First-principles data

Formula  Symmetry  Functional  Formation enthalpy [eV/atom]  measured
LiAlO2  Pna21  AM05  -2.73  LiAlO2 (phase not stated): formation enthalpy = -1189.6 kJ/mol (298 K)
BaBi2O6  P-31m  PBEsol+D3(BJ)  -1.40  -